First-principles data

r2SCAN predicts that Mg2Ag7Sn2Bi [Cmmm] has an enthalpy of formation of 0.02 eV per atom.
r2SCAN gives Rh2TiGa intermetallic [I4/mmm] a rhodium electric field gradient (V_zz) of 2.53 ×10²¹ V/m², a η_Q(Rh) of 0.00, a titanium electric field gradient (V_zz) of -0.56 ×10²¹ V/m², a η_Q(Ti) of 0.00, an abs(C_Q) for Ti of 3.36 MHz and a highest-frequency Ti NQR line of 0.719 MHz.